Compound & Case & Theory & Result \\
\hline
[Cd(C2H8N2)(OH)(H2O)2]⁺ dissolved in water & distorted trigonal bipyramidal, singlet, ligand bound by 2 amine N; ligand, in any protonation state: ethylenediamine & B3LYP-D4/C-PCM with no outer waters & O-H bond distance (most positive H) 0.971 Å; vibrational ZPE 454.5 kJ mol⁻¹; coordination number of cadmium 5 \\
aqueous [WF2(OH)4]²⁻ & octahedral, triplet & B3LYP-D4/C-PCM with no outer waters & O-H bond distance (most positive H) 0.970 Å; vibrational ZPE 141.4 kJ mol⁻¹; coordination number of tungsten 6 \\
[La(NO3)(OH)(H2O)6]⁺ dissolved in water & distorted dodecahedral, singlet, ligand bound by 1 O; ligand, in any protonation state: nitrate & B3LYP-D4/C-PCM with no outer waters & O-H bond distance (most positive H) 0.971 Å; vibrational ZPE 444.6 kJ mol⁻¹; coordination number of lanthanum 8 \\
[Pt(C3H3O4)(H2O)3]⁺ dissolved in water & square planar, singlet, ligand bound by 1 carboxyl O, protonated at carboxyl O; ligand, in any protonation state: malonate & B3LYP-D4/C-PCM with no outer waters & O-H bond distance (most positive H) 0.975 Å; vibrational ZPE 377.3 kJ mol⁻¹; coordination number of platinum 4 \\
[Zr(C4H4O6)(OH)(H2O)4]⁺ dissolved in water & distorted pentagonal bipyramidal, singlet, ligand bound by 1 alcohol O and 1 carboxyl O, protonated at alcohol O and carboxyl O; ligand, in any protonation state: L-tartrate & B3LYP-D4/C-PCM with no outer waters & O-H bond distance (most positive H) 0.972 Å; vibrational ZPE 537.1 kJ mol⁻¹; coordination number of zirconium 7 \\
aqueous [Hf(C4H5NO4)(OH)2(H2O)3] & dodecahedral, singlet, ligand bound by 1 amine N and 2 carboxyl O; ligand, in any protonation state: iminodiacetate & B3LYP-D4/C-PCM with no outer waters & O-H bond distance (most positive H) 0.971 Å; vibrational ZPE 529.8 kJ mol⁻¹; coordination number of hafnium 8 \\
[B(H2PO4)2(OH)(H2O)](aq) & tetrahedral, singlet, ligand bound by 2 phosphoryl O, protonated at phosphoryl O ×4; ligand, in any protonation state: phosphate & B3LYP-D4/C-PCM with no outer waters & O-H bond distance (most positive H) 0.976 Å; vibrational ZPE 324.9 kJ mol⁻¹; coordination number of boron 4 \\
aqueous [TeO(C2H3O2)2(OH)3]⁻ & octahedral, singlet, ligand bound by 2 carboxyl O; ligand, in any protonation state: acetate & B3LYP-D4/C-PCM with no outer waters & O-H bond distance (most positive H) 0.974 Å; vibrational ZPE 380.7 kJ mol⁻¹; coordination number of tellurium 6 \\